First-principles data

crystal & space group & theory & remark & result \\
\hline
Bi$_{16}$Sn$_{15}$MoO$_{56}$ & P$\bar{1}$ & r²SCAN & the magnetic order is undecided & maximum local magnetic moment 1.05 μ_B; μ_0M_s 0.02 T \\
MnGa7Ta8F48 & P1 & r²SCAN & the magnetic order is undecided & maximum local magnetic moment 4.32 μ_B; μ_0M_s 0.07 T; energy of the lowest non-ferromagnetic order relative to the ferromagnetic state 0.0 meV per magnetic atom \\